With LAK on r2SCAN geometries, we obtain for a Zn atom (bonded to 4 O; 3.98 Å from the defect) at an O vacancy holding one H (charge -1; as H on metal; the missing O was bonded to 1 In and 3 Zn; nearest metals Zn at 2.0 Å, Zn at 2.1 Å, Zn at 2.4 Å, In at 2.5 Å and Zn at 3.1 Å) in amorphous In-Zn mixed oxide with a molar In-to-Zn ratio of 1:3 (remark: such values missed their lab check; a learned potential made the glass; it may ionize in a larger cell; metals trap two of the electrons, and in HSE06 such forms are almost never as stable as charge +1; includes a lasting rearrangement of the glass) a C_Q(⁶⁷Zn) of 24.8 MHz.